First-principles data

According to r2SCAN, rhombohedral Ba₃Pd₈Au (space group R3m) has a nearest neighbours (Pd–Pd) of 2.73 Å, a nearest neighbours (Pd–Au) of 2.89 Å and a nearest neighbours (Ba–Pd) of 3.10 Å.
At the r2SCAN level, trigonal Co₃Be₂Si (space group P3̄m1) shows a nearest neighbours (Co–Be) of 2.23 Å and a nearest neighbours (Co–Si) of 2.28 Å.
At the r²SCAN+rVV10 level, C13H19F2NO5 (space group P-1) shows a nearest neighbours (H–N) of 1.01 Å, a nearest neighbours (H–O) of 1.01 Å, a nearest neighbours (C–H) of 1.08 Å, a nearest neighbours (C–O) of 1.21 Å, a nearest neighbours (C–C) of 1.36 Å and a nearest neighbours (C–F) of 1.37 Å.
According to r2SCAN, rhombohedral BiIrS₂ (space group R3̄m) has a nearest neighbours (Ir–S) of 2.37 Å and a nearest neighbours (Bi–S) of 2.85 Å.